DD-PBE0 predicts that the N_O defect in amorphous In2O3 (at an O site originally bonded to In at 2.09 Å, In at 2.14 Å, In at 2.17 Å, Fermi level at the conduction band minimum, against ½N2 and ½O2) (remark: a learned potential made the glass; not checked against measurements, and a related check on crystals missed; a single hole may be bound too weakly; one site in one model) has a formation energy (charge 0) of 4.36 eV.

LDA predicts that O-deficient orthorhombic Pca2_1 Hf0.75Zr0.25O2 with uncompensated vacancies on 3.12% of the O sites (stress-free, one quasi-random Hf24Zr8O62 cell, single domain, axis 1 the long one and 3 along the polarization as counted from fluorite) (remark: not checked against measurements) has a piezoelectric constant d33 of -4.4 pm/V, a piezoelectric constant d31 of -0.7 pm/V, a piezoelectric constant d32 of -1.9 pm/V, a piezoelectric constant d15 of -1.5 pm/V, a piezoelectric constant d24 of 7.7 pm/V and a piezoelectric constant d33,f of a clamped film (along c) of -5.35 pm/V.

r2SCAN+rVV10//rev-vdW-DF2 predicts that the reaction TiF4* + Si* → TiF3* + SiF* on Si-terminated C54-TiSi2(111) (remark: the same calculation in rev-vdW-DF2 missed its lab check; the surface itself rearranges; the saddle is only one stage's, and another may be higher; DFT didn't follow the whole path) has an activation barrier from the separately adsorbed reactants of 0.44 eV.

transition-state theory on PBE0-D3(BJ) gives the gas-phase reaction Cu(hfac)2 + H2 → CuH(hfac) + Hhfac (hfac: hexafluoroacetylacetonato) (remark: not checked against measurements; the saddle lies below the separated products; oxidative addition wasn't searched) a log10 of the rate per molecule in s⁻¹ under 100 Pa of the co-reactant (200 °C) of -7.7, a log10 of the rate per molecule in s⁻¹ under 100 Pa of the co-reactant (300 °C) of -5.5 and a log10 of the rate per molecule in s⁻¹ under 100 Pa of the co-reactant (400 °C) of -4.0.

rev-vdW-DF2 with HSE06 band edges gives interstitial O in wurtzite InN (space group P63mc) (with the pure elements as reservoirs) (remark: an unsure finite-size correction; a lower state may be missing; not checked against measurements) a formation energy with Fermi level in mid gap of 0.30 eV and a most stable charge with Fermi level in mid gap of 1 e.

ωB97M-V//r2SCAN+rVV10 gives the reaction Al(OCH3)2* + F* + CH3OH(g) → Al(OCH3)3* + HF(g) at a top Al atom (originally bonded to 4 F and 2 O) on amorphous form of AlOF (in a rebuilt form of the surface, 1.39 nm² cell) (remark: not checked against measurements; one site of one small amorphous model) a reaction energy of the ligand's uptake of 0.28 eV.

RPBE ΔSCF on r2SCAN+rVV10 geometries predicts that a Cl atom (bonded to 3 Mo of the surface) of reacted MoOCl4 (split into Cl3MoO (on Mo and O) and Cl (on Mo)) on Mo(110), with half a layer of O in threefold hollows (2×1) (coverage 0.89 per nm²) (remark: its lab check passed, but had no case like this; other products may be lower) has a core-level Cl 2p3/2 binding energy (from the Fermi level, calibrated to one measured line) of 198.94 eV.

scalar-relativistic PBE0 gives the As + Pb system (two neutral atoms in free space) (lowest electronic state found, head-on collision, by centre-of-mass energy) (remark: not checked against measurements; lacks spin-orbit coupling, which matters here) a distance of closest approach (at 1 eV) of 1.934 Å, a distance of closest approach (at 3 eV) of 1.847 Å, a distance of closest approach (at 10 eV) of 1.672 Å, a distance of closest approach (at 30 eV) of 1.451 Å and a distance of closest approach (at 100 eV) of 1.181 Å.

rev-vdW-DF2 predicts that CH3NH2 adsorbate on RuAl(100), Al-terminated (remark: this method missed its lab check; the program warned about an electronic state) has an adsorption energy (negative if bound) of -1.12 eV and a formation energy (against CH4(g), NH3(g) and H2(g)) of -0.08 eV.

r2SCAN predicts that low-density amorphous InGaZnO4 (5.24 g/cm³) with one O atom replaced by Cl (at an O site originally bonded to Ga at 1.86 Å, Ga at 1.90 Å, Zn at 2.03 Å, Zn at 2.27 Å, Fermi level at the conduction band minimum, against ½Cl2 and ½O2) (remark: a learned potential made the glass; not checked against measurements; one site in one model) has a formation energy (charge +1) of 1.84 eV.

scalar-relativistic ωB97M-V predicts that the Zr + Pt system (two neutral atoms in free space) (lowest electronic state found, spin-unrestricted) (remark: unlike r2SCAN's) has a net number of unpaired spins (0.35 Å apart) of 2, a net number of unpaired spins (0.4 Å apart) of 0.00 and a net number of unpaired spins (0.6 Å apart) of 2.

r2SCAN predicts that an O atom (neighbours In at 2.11 Å (which has 4 O), In at 2.19 Å (6 O), In at 2.22 Å (6 O), In at 2.35 Å (6 O); 2.61 Å from the defect) at an O vacancy (charge +1; the missing O was bonded to 2 In and 1 Ga; nearest metals Ga at 1.7 Å, In at 2.2 Å, In at 2.4 Å, Ga at 3.2 Å and Zn at 3.4 Å) in amorphous In-Ga-Zn oxide (In:Ga:Zn = 3:1:2) (remark: not checked against measurements; a learned potential made the glass; it may ionize in a larger cell; this form is never the stable one in HSE06) has an isotropic ¹⁷O hyperfine coupling of -79.0 MHz, a principal ¹⁷O hyperfine value (smallest in size) of -62.0 MHz, a principal ¹⁷O hyperfine value (middle in size) of -63.0 MHz and a principal ¹⁷O hyperfine value (largest in size) of -111 MHz.